DFT results

- clean Mo(110) compared with amorphous Ta2O5 with an OH density of 4.7 nm⁻², initial uptake of MoO2Cl2 after the inhibitor butylphosphonic acid (100 Pa; a layer with a one-molecule gap in each cell wherever it stays), precursor partial pressure 10 Pa: transition-state theory on rev-vdW-DF2//r2SCAN+rVV10 (no better than guessing on published processes) (remark: this method missed its lab check on sticking probabilities; first steps on ideal surfaces, not a film's selectivity; one patch of a glass that a learned potential made; the slab has a lower form; this approach missed its lab check on selectivity) log10 of the uptake rate ratio of Mo(110) to Ta2O5 at 250 °C -0.3